DFT results

GGA-PBEsol predicts that the (0 1 0) face of Mo3GeSi5 (space group Imm2) (14.4 Å film) has an electronic density of states near the Fermi level (within about 0.2 eV) of 0.441 states/eV per atom.

PET-OMat-S (machine-learned potential) gives In8Al2AsPSb8 (space group C222) a B0 of 42 GPa.

GAM predicts that the neutral point defect V(Hf) in Sc-Hf-Pt-In compound ScHfPt4In2 (space group P-6m2) (32-atom cell, from the pure elements) (remark: doubtful: it includes the strain energy of another functional's geometry) has a formation energy E_f of 2.55 eV.

MACE-MPA-0 (machine-learned potential) predicts that the point defect W(Mo) in Nb-Mo-Cu compound Nb2MoCu (space group P4/mmm) (1 in 8) has a substitution energy of 0.21 eV.

r2SCAN meta-GGA predicts that the indium gallium phosphide InGa7P8 (space group Amm2) has an a-axis lattice constant of 7.796 Å, a lattice constant b of 7.790 Å and a unit-cell edge length c of 11.01 Å.

r2SCAN meta-GGA predicts that ZnSbTe2Cl (space group C2/m) has an E_form of -0.44 eV atom⁻¹.

PET-OMat-S (machine-learned potential) predicts that the (1 0 0) face of titanium iridium germanide Ti2IrGe2 (space group C2/m) (8.7 Å film) has a γ_surf of 1.54 J m⁻².

GAM predicts that the (10-10) face of Y-Sc-Ni compound YSc3Ni4 (space group R-3m) (5.1 Å film) has an electron work function of 3.18 eV.

r2SCAN meta-GGA gives the neutral point defect V(W) (site 3 of 8) in W-Mo compound W11Mo5 (space group Pm) (32-atom cell, W-rich) (remark: doubtful) a formation energy E_f of 3.65 eV.

N12 predicts that In substituting for Cd in MgCdI4 (space group R-3m) (1 in 4) (remark: doubtful: the moment doesn't fit the electron count, so bands are partly filled on this k-mesh) has a total magnetic moment per cell of 0.555 μB and a maximum local spin moment of 0.147 μB.

r2SCAN meta-GGA gives the titanium tantalum germanide TiTaGe (space group P31m) an a-axis lattice constant of 6.865 Å and a unit-cell edge length c of 3.586 Å.

GGA-PBEsol predicts that Bi substituting for Cd in CdHg3S4 (space group Pmn21) (1 in 4) has a substitution energy of 1.61 eV.